[transition-state theory on optB88-vdW//r²SCAN+rVV10] (0001) surface of wurtzite CoO bearing 5.7 bridging OH groups per square nanometre, representing cobalt native oxide, reaction Mo(cht)(CO)3 → C10H7MoO3* + H* (by C-H scission, and then H2O leaves to the gas, taking the surface's OH with it; Mo(cht)(CO)3 = tricarbonyl(cycloheptatriene)molybdenum), supercell area 1.40 nm², p_gas = 10 Pa (remark: r2SCAN+rVV10 missed its lab check on sticking probabilities; a lower path may exist; includes a rearrangement of the surface; the adsorbed molecule has a nearly broken bond; this method nearly closes the oxide's gap): Arrhenius activation energy at 250 °C, relative to the adsorbed state = 1.50 eV, base-10 logarithm of the unimolecular rate constant from the adsorbed state in s⁻¹ at 250 °C = -2.1
[transition-state theory on rev-vdW-DF2//r²SCAN+rVV10] bare Mo(110), reaction HfCp2Me2 → HfC6H8* + C5H5* + CH3* (in which further bonds part too; HfCp2Me2 = bis(cyclopentadienyl)dimethylhafnium), 1.12 nm² cell, gas at 10 Pa (remark: this method missed its lab check on sticking probabilities; a higher saddle may lie on the way; other bonds change too; the adsorbed molecule has a nearly broken bond; the saddle covers only part of the step; with estimated vibrations): Arrhenius activation energy at 250 °C, relative to the adsorbed state = 0.06 eV, base-10 logarithm of the unimolecular rate constant from the adsorbed state in s⁻¹ at 250 °C = 12.2
[transition-state theory on r²SCAN+rVV10] bare W(110) surface, reaction MoCp2H2 → C10H11Mo* + H* (by C-H scission; MoCp2H2 = bis(cyclopentadienyl)dihydridomolybdenum) at a full inhibitor layer of butanethiol (bound by BuSH → C4H9S* + ½ H2; 6.1 per nm²), less one molecule per cell,, supercell area 1.48 nm², p_gas = 10 Pa (remark: not checked against measurements; an unconfirmed saddle; assumes that the H is carried off; the inhibitors move aside, over an unknown barrier; the reference layer relaxed to a lower form; with estimated vibrations): log₁₀ of the net reaction rate per surface site (s⁻¹) at 150 °C, side reactions ignored = -5.5, log₁₀ of the net reaction rate per surface site (s⁻¹) at 250 °C, side reactions ignored = -4.7, log₁₀ of the net reaction rate per surface site (s⁻¹) at 350 °C, side reactions ignored = -4.0
[r²SCAN+rVV10] clean TiN (100) facet, reaction SiMe2(nOct)(NMe2) → SiMe2(nOct)* + NMe2* (SiMe2(nOct)(NMe2) = (dimethylamino)dimethyl(octyl)silane), surface cell area 1.78 nm²: d_TS(Si–N) of the bond cleaved in the reaction = 1.96 Å, lower limit of the transition-state imaginary frequency = 176 cm^-1
[rev-vdW-DF2//r²SCAN+rVV10] bare cubic TaN(100), distorted, reaction [C4H9O3P]H* + HfCl4 → [C4H9O3P]HfCl3* + HCl at a full inhibitor layer of butylphosphonic acid (bound by BuPO3H2 → PC4H10O3* + ½ H2; 5.2 per nm²), less one molecule per cell,, 1.54 nm² cell (remark: not checked against measurements; from a constrained structure, not a true saddle; its electronic state is in doubt; the ideal slab's distortion is peculiar to this cell; the reference layer relaxed to a lower form): apparent barrier (transition state vs. separated reactants) = 1.59 eV, activation barrier from the adsorbed state = 2.07 eV
[transition-state theory on rev-vdW-DF2//r²SCAN+rVV10] Cu native-oxide surrogate, Cu2O(100) with 5.6 bridging OH per square nanometer, reaction [C5H7O2]* + HfCl4 → Cl* + [C5H7O2]HfCl3* at a full inhibitor layer of acetylacetone (enol) (bound by Hacac + OH* → C5H7O2* + H2O; 2.8 per nm²), less one molecule per cell,, supercell area 1.43 nm², p_gas = 10 Pa (remark: not checked against measurements; from a constrained structure, not a true saddle; in the adsorbed product the ligand only bridges to the surface; no saddle was found; the product can fall back, so it assumes a further step that takes 1 s; with estimated vibrations): log₁₀ of the net reaction rate per surface site (s⁻¹) at 150 °C, side reactions ignored = -5.5, log₁₀ of the net reaction rate per surface site (s⁻¹) at 250 °C, side reactions ignored = -4.4, log₁₀ of the net reaction rate per surface site (s⁻¹) at 350 °C, side reactions ignored = -4.2
[transition-state theory on r²SCAN+rVV10] bare Cu(111) surface, reaction C12H28NSi* + H2 → SiMe2(nOct)(NMe2) + H* at a full inhibitor layer of (dimethylamino)dimethyl(octyl)silane (bound by SiMe2(nOct)(NMe2) → SiC12H28N* + ½ H2; 1.3 per nm²), supercell area 1.48 nm², p_gas = 10 Pa (remark: this method missed its lab check on layers' densities and losses; crowded by its periodic images): log10 of the backward rate constant (s⁻¹) at 250 °C = 1.3, log10 of the reactive sticking coefficient at 250 °C = -5.7
[r²SCAN+rVV10] amorphous SiO2 with 4.1 OH per 100 Å² of surface, HfCl4 adsorbed on a full inhibitor layer of (dimethylamino)dimethyl(octyl)silane (bound by SiMe2(nOct)(NMe2) + H* → SiC10H23* + C2H7N; 2.8 per nm²), surface cell area 1.45 nm² (remark: not checked against measurements; one patch of a glass that a learned potential made; the slab has a lower form): molecular adsorption energy (negative if bound) = -0.66 eV
[optB88-vdW//r²SCAN+rVV10] amorphous Si3N4 with 4.3×10¹⁴ cm⁻² NH2 and 4.3×10¹⁴ cm⁻² NH, reaction [C6H5O]* + Ru(EtCp)2 → EtCp* + [C6H5O]Ru(EtCp) (Ru(EtCp)2 = bis(ethylcyclopentadienyl)ruthenium) at a full inhibitor layer of phenol (bound by phenol → C6H5O* + H*; 1.7 per nm²), surface cell area 1.16 nm² (remark: not checked against measurements; from a constrained structure, not a true saddle; its edge-sharing tetrahedra may be unusually reactive; one patch of a glass that a learned potential made; the slab has a lower form): apparent barrier (transition state vs. separated reactants) = 4.16 eV, activation barrier from the adsorbed state = 5.48 eV
[optB88-vdW//r²SCAN+rVV10] a-MoO3 surface (4.1 OH nm⁻²) representing the native oxide of molybdenum, reaction O-H* + Ru(PhEt)(Et-chd) → O-Ru(Et-chd)(PhEt·H)* (Ru(PhEt)(Et-chd) = (1-ethyl-1,4-cyclohexadiene)(ethylbenzene)ruthenium), surface cell area 1.46 nm² (remark: r2SCAN+rVV10 missed its lab check on barriers; a higher saddle may lie on the way; a lower path may exist; one patch of a glass that a learned potential made): activation barrier from the adsorbed state = 1.64 eV, apparent barrier (transition state vs. separated reactants) = -0.74 eV
[optB88-vdW//r²SCAN+rVV10] bare Ru(0001), reaction CoCp2 → Co(C5H5)* + C5H5* (CoCp2 = bis(cyclopentadienyl)cobalt) at a full inhibitor layer of bis(dimethylamino)dimethylsilane (bound by SiMe2(NMe2)2 → SiC6H17N2* + ½ H2; 1.9 per nm²), 1.57 nm² cell (remark: not checked against measurements; the inhibitors move aside, over an unknown barrier): ΔE_r for forming the adsorbed products from the non-interacting reactants = 0.33 eV
[r²SCAN+rVV10] clean NiAl (110) facet, reaction Ru(EtCp)2 → C14H17Ru* + H* (by C-H scission; Ru(EtCp)2 = bis(ethylcyclopentadienyl)ruthenium) at a full inhibitor layer of aniline (bound by aniline → C6H6N* + ½ H2; 4.3 per nm²), surface cell area 0.92 nm² (remark: not checked against measurements; from a constrained structure, not a true saddle): apparent barrier (transition state vs. separated reactants) = 3.17 eV, activation barrier from the adsorbed state = 3.93 eV, shift of the transition-state energy by the inhibitor, inhibited less uninhibited surface, each at its best site = 3.33 eV
[optB88-vdW//r²SCAN+rVV10] amorphous HfO2 with 6.7 OH per 100 Å² of surface, reaction O-H* + Y(MeCp)3 → O-Y(MeCp)2* + MeCpH (Y(MeCp)3 = tris(methylcyclopentadienyl)yttrium) at a full inhibitor layer of aniline (bound by aniline + OH* → C6H6N* + H2O; 4.2 per nm²), surface cell area 1.19 nm² (remark: not checked against measurements; a surface atom is drawn up, over an unknown barrier; from a constrained structure, not a true saddle; one patch of a glass that a learned potential made): apparent barrier (transition state vs. separated reactants) = 2.11 eV, activation barrier from the adsorbed state = 3.22 eV, shift of the transition-state energy by the inhibitor, inhibited less uninhibited surface, each at its best site = 3.25 eV
[transition-state theory on rev-vdW-DF2//r²SCAN+rVV10] Si0.5Ge0.5(100):OH,H with OH on Si and H on Ge in each dimer, alternating sides along the row, MoCl5 adsorbed on a full inhibitor layer of (dimethylamino)trimethylsilane (bound by SiMe3(NMe2) + H* → SiC3H9* + C2H7N; 3.3 per nm²), surface cell area 1.22 nm² (remark: not checked against measurements; one random arrangement of the alloy; with estimated vibrations): Arrhenius E_a for molecular desorption at 400 °C = 0.54 eV, log10 of the first-order rate constant for molecular desorption in s⁻¹ at 250 °C = 11.3, log10 of the first-order rate constant for molecular desorption in s⁻¹ at 400 °C = 12.5, log10 of the first-order rate constant for molecular desorption in s⁻¹ at 550 °C = 13.2
[transition-state theory on r²SCAN+rVV10] non-crystalline RuO2 skin on Ru(0001) carrying 3.8 OH groups per nm² (native oxide of ruthenium, modelled), reaction MoCl5 → MoCl4* + Cl* at a full inhibitor layer of 3-hexyne (bound by hexyne → C6H10*; 0.6 per nm²), supercell area 1.57 nm², p_gas = 10 Pa (remark: not checked against measurements; from a constrained structure, not a true saddle; its electronic state is in doubt; one patch of a glass that a learned potential made; the product can fall back, so it assumes a further step that takes 1 s; with estimated vibrations): log₁₀ of the net reaction rate per surface site (s⁻¹) at 250 °C, side reactions ignored = -1.9, log₁₀ of the net reaction rate per surface site (s⁻¹) at 400 °C, side reactions ignored = -1.4, log₁₀ of the net reaction rate per surface site (s⁻¹) at 550 °C, side reactions ignored = -2.6
[transition-state theory on r²SCAN+rVV10] (OH + H)/Si(100)-(2×1) (1 OH and 1 H per dimer, all OH on the same side of the row), reaction Ru(tmm)(CO)3 → Ru(tmm)(CO)2* + CO (Ru(tmm)(CO)3 = tricarbonyl(trimethylenemethane)ruthenium), supercell area 1.18 nm², p_gas = 10 Pa (remark: this method missed its lab check on sticking probabilities): log₁₀ of the net reaction rate per surface site (s⁻¹) at 150 °C, side reactions ignored = -14.9, log₁₀ of the net reaction rate per surface site (s⁻¹) at 250 °C, side reactions ignored = -12.1, log₁₀ of the net reaction rate per surface site (s⁻¹) at 350 °C, side reactions ignored = -10.2, log₁₀ of the net reaction rate per surface site (s⁻¹) at 450 °C, side reactions ignored = -8.8
[transition-state theory on rev-vdW-DF2//r²SCAN+rVV10] bare WC(0001) with an outermost W layer, (cyclopentadienyl)tris(dimethylamido)hafnium adsorbed, supercell area 0.88 nm², p_gas = 10 Pa (remark: not checked against measurements): log₁₀ of the equilibrium fractional surface coverage of the undissociated molecule at 250 °C, reactions excluded = 0.0
[r²SCAN+rVV10] bare Ir(111), reaction HfCp(NMe2)3 → C11H22HfN3* + H* (by C-H scission; HfCp(NMe2)3 = (cyclopentadienyl)tris(dimethylamido)hafnium), 1.02 nm² cell (remark: crowded by its periodic images): d_TS(C–H) of the bond cleaved in the reaction = 1.32 Å, lower limit of the transition-state imaginary frequency = 508 cm^-1, zero-point energy of the transition state less that of the separated reactants = -0.13 eV
[transition-state theory on rev-vdW-DF2//r²SCAN+rVV10] bare Si-Co-Si-terminated CoSi2(111) surface, reaction HfCl4 → HfCl3* + Cl* at a full inhibitor layer of (dimethylamino)trimethylsilane (bound by SiMe3(NMe2) → SiC5H14N* + H*; 2.7 per nm²), less one molecule per cell,, supercell area 1.10 nm², p_gas = 10 Pa (remark: not checked against measurements; from a constrained structure, not a true saddle; the product can fall back, so it assumes a further step that takes 1 s; the top may be a constrained point on the way into the layer; with estimated vibrations): log₁₀ of the net reaction rate per surface site (s⁻¹) at 150 °C, side reactions ignored = -4.9, log₁₀ of the net reaction rate per surface site (s⁻¹) at 250 °C, side reactions ignored = -6.5, log₁₀ of the net reaction rate per surface site (s⁻¹) at 350 °C, side reactions ignored = -7.5
[rev-vdW-DF2//r²SCAN+rVV10] bare Co(0001) surface, reaction C2H5O* + H2O → EtOH + OH* at a full inhibitor layer of ethanol (bound by EtOH → C2H5O* + ½ H2; 5.4 per nm²), surface cell area 1.47 nm² (remark: r2SCAN+rVV10 missed its lab check on layers' densities and losses; the top comes before the co-reactant splits): apparent barrier (transition state vs. separated reactants) = 0.25 eV
[transition-state theory on rev-vdW-DF2//r²SCAN+rVV10] amorphous Al2O3 with 7.2 OH per 100 Å² of surface, reaction O-H* + Si(nPr)Cl3 → O-Si(nPr)Cl2* + HCl (Si(nPr)Cl3 = trichloro(propyl)silane), supercell area 1.11 nm², p_gas = 10 Pa (remark: this method missed its lab check on sticking probabilities; a lower path may exist; an adduct forms first, over the path's highest saddle; one patch of a glass that a learned potential made; other bonds change too; the slab has a lower form): log10 of the reactive sticking coefficient at 250 °C = -3.0